First-principles data

crystal; symmetry; case; functional; remark; energy of formation [eV per atom]
Cs3CuPRb2Sb; No. 160; -; HSE; -; -0.33
ordered GaTe0.5S0.5; No. 156; P3m1 order with 17% unlike pairs; r²SCAN+D3(BJ); -; -0.54
AlVW; No. 156; -; LDA; -; -0.14
CrO6Sr2Ta; No. 124; -; LAK; "not the ground state; doubtful: it includes the strain energy of another functional's geometry"; -3.19
MgRuSc2; No. 123; -; HSE; -; -0.54
Ni2Ag2In5Bi; P3m1; -; LDA; doubtful: it includes the strain energy of another functional's geometry; -0.01
Cu4HfYZr6; No. 107; -; HSE; -; -0.10
AsLa4PbTe2; No. 10; -; mBEEF; doubtful: it includes the strain energy of another functional's geometry; -1.54
Cd5SnS5Se; Pm; -; GGA-PBEsol; -; -0.53
Zn7Zr6; No. 166; -; BLYP; doubtful: it includes the strain energy of another functional's geometry; -0.20
Cu6MnMo; No. 187; -; r²SCAN; not the ground state; 0.19
AuBi2FS3; No. 11; -; r²SCAN; -; -0.62
AlMn2Pt3; No. 99; -; PET-OMat-S (machine-learned potential); -; -0.45
LuNiP2; No. 65; -; GGA-PBE; -; -0.82
Al2B3N5; No. 119; -; MACE-MPA-0 (machine-learned potential); -; -1.05
I6SnTl2; No. 225; -; SevenNet-l3i5 (machine-learned potential); -; -0.57